Computed values

HSE run on rhombohedral ordered In1.5Ga0.5O3 (R3, #146) finished: computed band gap = 3.02 eV
HSE run on cubic MnPd7 (Fm-3m, #225) (remark: not the ground state) finished: computed band gap = 0.00 eV